| Crystal | Case | Functional | Remark | log10 of the net rate per site in s⁻¹ at 150 °C, for this reaction in the absence of competing ones | log10 of the net rate per site in s⁻¹ at 250 °C, for this reaction in the absence of competing ones | log10 of the net rate per site in s⁻¹ at 350 °C, for this reaction in the absence of competing ones |
|---|---|---|---|---|---|---|
| bare noncrystalline Al2O3 | reaction Hf(NMe2)4 → Hf(NMe2)3* + NMe2* (Hf(NMe2)4 = tetrakis(dimethylamido)hafnium) at a full inhibitor layer of (dimethylamino)trimethylsilane (bound by SiMe3(NMe2) → SiC4H12N* + CH3*; 0.9 per nm²), supercell area 1.11 nm², p_gas = 10 Pa | transition-state theory on ωB97M-V//r2SCAN+rVV10 | not checked against measurements; an unconfirmed saddle; one patch of a glass that a learned potential made; the product can fall back, so it assumes a further step that takes 1 s; with estimated vibrations | -8.5 | -10.6 | -12.0 |